DFT results

Q: What does DFT-r2SCAN give for AgTaO3 (silver tantalate) (C2/m) (at 1.5 GPa)?
A: The hole mass (harmonic mean over directions) is 1.360 m_e.

Q: What does DFT-r2SCAN give for Sr2MgH6 (P-3m1) (+2% uniaxial strain along [11-20])?
A: The hole mass (harmonic mean over directions) is 0.544 m_e, the energy relative to the unstrained cell is 1.190 meV/atom and the uniaxial stress, positive in tension is 1.724 GPa.

Task: estimate the DFT (LDA) result for C11H8BrN3O (P-1) (at 3 GPa).
Answer: hole mass (harmonic mean over directions) 1.752 m_e

Q: What does r²SCAN+D3(BJ) give for Al4S3Se (P1) (on the lattice of Ga4SeS3)?
A: The hole mass (harmonic mean over directions) is 0.531 m_e.

Q: What does DFT-PBEsol give for K4Pt2SeTe3 (Cm) (+0.8% biaxial strain in the (100) plane)?
A: The hole mass (harmonic mean over directions) is 1.437 m_e, the energy relative to the unstrained cell is 0.734 meV/atom and the mean in-plane stress, positive in tension is 0.497 GPa.

Task: estimate the MN12-L result for CaGeAs2O8 (C2/m) (remark: doubtful).
Answer: hole mass (harmonic mean over directions) 2.023 m_e

Q: What does DFT-PBEsol give for S2Sc2Se (Immm) (+1.5% shear strain between [001] and [100])?
A: The hole mass (harmonic mean over directions) is 0.308 m_e, the energy relative to the unstrained cell is 0.712 meV/atom and the shear stress is 0.685 GPa.

Task: estimate the BEEF-vdW result for Br3H2ISc2 (P3m1).
Answer: hole mass (harmonic mean over directions) 1.085 m_e